First-principles data

compound; symmetry; functional; result
LiAgInF5; C2/c; r²SCAN + SOC; "spin splitting ΔE_VB 0.00 meV; valence-band spin-splitting constant 0.00 eV Å; conduction-band spin splitting Δ_c 0.00 meV; conduction-band spin-splitting constant α 0.00 eV Å"
Mg3SeS2; Immm; r²SCAN + SOC; "spin splitting ΔE_VB 0.00 meV; valence-band spin-splitting constant 0.00 eV Å; conduction-band spin splitting Δ_c 0.00 meV; conduction-band spin-splitting constant α 0.00 eV Å"
Ag2Cr2O7; P-1; r²SCAN + SOC; "spin splitting ΔE_VB 0.00 meV; valence-band spin-splitting constant 0.00 eV Å; conduction-band spin splitting Δ_c 0.00 meV; conduction-band spin-splitting constant α 0.00 eV Å"
YSc2IO8; Cmmm; r²SCAN + SOC; "spin splitting ΔE_VB 0.00 meV; valence-band spin-splitting constant 0.00 eV Å; conduction-band spin splitting Δ_c 0.00 meV; conduction-band spin-splitting constant α 0.00 eV Å"
AcAg(SeO3)2; R-3; r²SCAN + SOC; "spin splitting ΔE_VB 0.00 meV; valence-band spin-splitting constant 0.00 eV Å; conduction-band spin splitting Δ_c 0.00 meV; conduction-band spin-splitting constant α 0.00 eV Å"
ScTaPd2Sn2; Pmn2_1; r²SCAN + SOC; "spin splitting ΔE_VB 32 meV; valence-band spin-splitting constant 0.19 eV Å; conduction-band spin splitting Δ_c 14 meV; conduction-band spin-splitting constant α 0.33 eV Å"
Ga3ZrCl7; Cm; r²SCAN + SOC; "spin splitting ΔE_VB 0.00 meV; conduction-band spin splitting Δ_c 29 meV; conduction-band spin-splitting constant α 0.17 eV Å"
Ag3SbBr2Cl6; C2/m; r²SCAN + SOC; "spin splitting ΔE_VB 0.00 meV; valence-band spin-splitting constant 0.00 eV Å; conduction-band spin splitting Δ_c 0.00 meV; conduction-band spin-splitting constant α 0.00 eV Å"
CeCuInS3; Cmcm; r²SCAN + SOC; "spin splitting ΔE_VB 0.00 meV; valence-band spin-splitting constant 0.00 eV Å; conduction-band spin splitting Δ_c 0.00 meV; conduction-band spin-splitting constant α 0.00 eV Å"
C13H12AgN3O3; P-1; r²SCAN + SOC; "spin splitting ΔE_VB 0.00 meV; valence-band spin-splitting constant 0.00 eV Å; conduction-band spin splitting Δ_c 0.00 meV; conduction-band spin-splitting constant α 0.00 eV Å"
RbNa2I3; Immm; r²SCAN + SOC; "spin splitting ΔE_VB 0.00 meV; valence-band spin-splitting constant 0.00 eV Å; conduction-band spin splitting Δ_c 0.00 meV; conduction-band spin-splitting constant α 0.00 eV Å"
RbHBrF; Cm; r²SCAN + SOC; "spin splitting ΔE_VB 0.00 meV; conduction-band spin splitting Δ_c 0.00 meV"
Ge2SiF8; C2/m; r²SCAN + SOC; "spin splitting ΔE_VB 0.00 meV; valence-band spin-splitting constant 0.00 eV Å; conduction-band spin splitting Δ_c 0.00 meV; conduction-band spin-splitting constant α 0.00 eV Å"
Sr2BiGaTe5; Cmc2_1; r²SCAN + SOC; "spin splitting ΔE_VB 77 meV; conduction-band spin splitting Δ_c 15 meV; conduction-band spin-splitting constant α 0.75 eV Å"
C15H8O7S; P-1; r²SCAN + SOC; "spin splitting ΔE_VB 0.00 meV; valence-band spin-splitting constant 0.00 eV Å; conduction-band spin splitting Δ_c 0.00 meV; conduction-band spin-splitting constant α 0.00 eV Å"
PbInI2Cl; Cmcm; r²SCAN + SOC; "spin splitting ΔE_VB 0.00 meV; valence-band spin-splitting constant 0.00 eV Å; conduction-band spin splitting Δ_c 0.00 meV; conduction-band spin-splitting constant α 0.00 eV Å"